Relaxed structures from a DFT study of the etch step (*N)2(*NH)SiCl + HF(g) + H2O(g) → (*N)2SiClF + *NH2 + H2O(g) (HF breaking the Si-N back bond (to *NH), with H2O as the proton's relay) on β-Si3N4(0001) with 6.0 Cl and 6.0 NH per nm²

They can include metastable forms, forms that only their symmetry keeps from distorting, and reference structures, such as a clean host or a free molecule. Many lattices were held, and may come from another functional. Learned potentials proposed many of the starting structures, and made any amorphous part.

A slab (9 Cl, 1 F, 30 H, 60 N, 1 O and 45 Si atoms), relaxed in r2SCAN+rVV10 with the first 60 atoms held:
146
Lattice="13.1581 0 0 -6.5791 11.3953 0 0 0 25" pbc="T T F"
H 10.907 0.976 6
H 6.859 1.361 6
H 1.971 1.461 6
H 4.328 4.775 6
H 0.28 5.159 6
H 8.55 5.26 6
H -2.251 8.573 6
H 6.859 8.958 6
H 1.971 9.058 6
H 4.546 1.866 6.36
H -0.657 2.727 6.36
H 9.269 3.005 6.359
H -2.033 5.664 6.36
H 5.922 6.525 6.36
H 2.689 6.803 6.359
H 4.546 9.463 6.36
H -0.657 10.323 6.36
H -3.89 10.602 6.359
N 8.772 0 7.197
Si 10.487 0.212 7.197
Si 7.731 1.379 7.197
Si 1.52 2.207 7.197
N -0.203 2.392 7.197
N 4.609 2.426 7.197
N 8.752 2.779 7.197
N 2.193 3.798 7.197
Si 3.908 4.011 7.197
Si 1.152 5.177 7.197
Si 8.099 6.006 7.197
N -1.97 6.225 7.197
N 6.376 6.191 7.197
N 2.173 6.577 7.197
N -4.386 7.597 7.197
Si -2.672 7.809 7.197
Si 7.731 8.975 7.197
Si 1.52 9.804 7.197
N -0.203 9.989 7.197
N 4.609 10.023 7.197
N -4.406 10.375 7.197
N 4.386 0 8.649
N 10.985 1.02 8.649
N 1.97 1.372 8.649
N 6.783 1.406 8.649
Si 5.059 1.591 8.649
Si -1.152 2.42 8.649
Si 9.251 3.586 8.649
N -2.193 3.799 8.649
N 4.406 4.818 8.649
N 0.203 5.205 8.649
N 8.549 5.171 8.649
Si -1.52 5.389 8.649
Si 5.427 6.218 8.649
Si 2.672 7.384 8.649
N 4.386 7.597 8.649
N -2.173 8.617 8.649
N 1.97 8.969 8.649
N 6.782 9.003 8.649
Si 5.059 9.188 8.649
Si -1.152 10.017 8.649
Si -3.908 11.183 8.649
N 8.772 -0.001 10.104
Si 10.489 0.206 10.097
Si 7.736 1.383 10.097
Si 1.511 2.21 10.097
N -0.216 2.386 10.101
N 4.617 2.419 10.096
N 8.755 2.789 10.097
N 2.192 3.798 10.103
Si 3.908 4.004 10.097
Si 1.156 5.182 10.099
Si 8.093 6.007 10.098
N -1.962 6.216 10.098
N 6.366 6.187 10.097
N 2.176 6.587 10.095
N -4.386 7.596 10.106
Si -2.669 7.801 10.098
Si 7.737 8.98 10.095
Si 1.512 9.806 10.097
N -0.215 9.985 10.098
N 4.619 10.017 10.095
N -4.405 10.387 10.097
N 1.983 1.385 11.548
N 6.785 1.387 11.548
N 4.389 4.826 11.548
N 8.564 5.181 11.55
N -2.193 8.623 11.55
N 1.981 8.978 11.548
N 6.785 8.987 11.547
N 4.384 0.001 11.646
N 10.969 1.022 11.551
Si 5.069 1.589 11.556
Si -1.157 2.409 11.567
Si 9.251 3.595 11.558
N -2.191 3.795 11.648
N 0.207 5.189 11.551
Si -1.509 5.383 11.558
Si 5.419 6.211 11.554
Si 2.671 7.394 11.553
N 4.387 7.598 11.64
Si 5.068 9.183 11.552
Si -1.163 10.009 11.556
Si -3.911 11.196 11.554
N -0.141 2.38 12.937
N 4.584 2.485 12.919
N 8.721 2.723 12.921
N 6.437 6.194 12.918
N -2.004 6.275 12.921
N 2.151 6.523 12.917
N -0.148 9.982 12.922
N 4.578 10.071 12.919
N -4.44 10.324 12.92
Si 10.458 0.213 12.987
Si 7.734 1.355 12.989
Si 1.54 2.225 12.991
Si 3.883 4.02 12.989
Si 1.155 5.161 12.997
Si 8.115 6.018 12.992
Si -2.693 7.813 12.991
Si 7.741 8.952 12.98
Si 1.53 9.816 12.987
N 2.192 3.801 13.058
N 8.77 7.596 13.062
N 2.186 11.39 13.051
H 4.586 1.958 13.784
H -0.581 2.664 13.809
H 9.178 2.987 13.786
H -1.971 5.756 13.792
H 5.969 6.409 13.791
H 2.601 6.793 13.783
H 4.532 9.526 13.771
H -0.603 10.249 13.787
H -3.957 10.571 13.776
Cl 10.949 1.089 14.784
Cl 2.101 1.342 14.777
Cl 6.723 1.346 14.792
Cl 4.388 4.897 14.792
Cl 8.614 5.146 14.794
Cl 0.151 5.167 14.786
Cl -2.199 8.696 14.793
Cl 2.048 8.946 14.79
Cl 6.726 8.955 14.8
H -6.351 11.15 16.251
F -0.365 2.677 16.642
H -0.151 1.768 16.839
O 0.143 0.199 17.106
H 5.979 11.161 17.54
